Simulation summary

formula; space group; functional; result
bismuth indium telluride (BiIn3Te6); P2_1/m, #11; r²SCAN+rVV10; "elastic constant C11 46.2 GPa; elastic constant C12 14.9 GPa; elastic constant C13 12.5 GPa; elastic constant C22 80.3 GPa; elastic constant C23 17.7 GPa; elastic constant C33 29.8 GPa"
thulium molybdenum oxide (Tm2MoO6); C2/c, #15; r2SCAN; elastic constant C46 10.5 GPa
barium gold zinc nitride (Ba2AuZnN); P2_1/m, #11; r²SCAN+rVV10; "elastic constant C11 44.9 GPa; elastic constant C12 38.6 GPa; elastic constant C13 16.8 GPa; elastic constant C22 71.5 GPa; elastic constant C23 23.2 GPa; elastic constant C33 29.0 GPa"
silver platinum scandium oxide (AgPtScO4); Imma, #74; r2SCAN; "elastic constant C11 233 GPa; elastic constant C12 108 GPa; elastic constant C13 116 GPa; elastic constant C22 228 GPa; elastic constant C23 122 GPa; elastic constant C33 158 GPa"
intermetallic La8PtIn2; C2/m, #12; r2SCAN; elastic constant C46 0.7 GPa
barium zirconium selenide (Ba3Zr2Se7); I4/mmm, #139; r²SCAN+rVV10; "elastic constant C11 116 GPa; elastic constant C12 26.1 GPa; elastic constant C13 31.1 GPa; elastic constant C33 102 GPa; elastic constant C44 19.3 GPa; elastic constant C66 23.6 GPa"
PdC6N4H8Cl2; P-1, #2; r²SCAN+rVV10; "elastic constant C24 -3.5 GPa; elastic constant C25 -3.9 GPa; elastic constant C26 -1.7 GPa; elastic constant C34 1.5 GPa; elastic constant C35 4.8 GPa; elastic constant C36 2.8 GPa"
intermetallic Ba3Pd2In9; Immm, #71; r2SCAN; "elastic constant C44 28.2 GPa; elastic constant C55 30.4 GPa; elastic constant C66 26.4 GPa"
intermetallic Ba4CuAu3; Pmm2, #25; r2SCAN; "elastic constant C44 16.1 GPa; elastic constant C55 13.7 GPa; elastic constant C66 14.7 GPa"
intermetallic Sr8AgIn2; C2/m, #12; r2SCAN; "elastic constant C11 27.2 GPa; elastic constant C12 13.0 GPa; elastic constant C13 11.5 GPa; elastic constant C22 38.8 GPa; elastic constant C23 14.0 GPa; elastic constant C33 30.2 GPa"
barium vanadium nitride (Ba5VN5); C2/m, #12; r²SCAN+rVV10; "elastic constant C44 3.3 GPa; elastic constant C55 13.0 GPa; elastic constant C66 27.7 GPa; elastic constant C15 -0.4 GPa; elastic constant C25 -3.3 GPa; elastic constant C35 0.9 GPa"
NaCl-type ThS; -; r2SCAN; "elastic constant C11 300 GPa; elastic constant C12 35.5 GPa; elastic constant C44 13.1 GPa"
TiPdPtCu; I-4m2; r2SCAN; "elastic constant C11 275 GPa; elastic constant C12 175 GPa; elastic constant C13 168 GPa; elastic constant C33 286 GPa; elastic constant C44 109 GPa; elastic constant C66 136 GPa"
intermetallic SrMg4Zn; Pmma, #51; r2SCAN; "elastic constant C11 43.8 GPa; elastic constant C12 34.9 GPa; elastic constant C13 20.9 GPa; elastic constant C22 47.7 GPa; elastic constant C23 26.3 GPa; elastic constant C33 51.3 GPa"
La2NiGeO6; C2/m, #12; r²SCAN+U; "elastic constant C44 53.3 GPa; elastic constant C55 84.6 GPa; elastic constant C66 20.2 GPa; elastic constant C15 -10.3 GPa; elastic constant C25 -2.3 GPa; elastic constant C35 -18.4 GPa"
cerium cobalt carbide (CeCoC2); Cc, #9; r2SCAN; elastic constant C46 6.3 GPa